DFT results

At the v2-sregTM level, the Ba-Ir-Pt compound Ba2Ir3Pt in R-3m, No. 166 shows an electronic density of states near the Fermi level (within about 0.4 eV) of 0.790 states/eV per atom.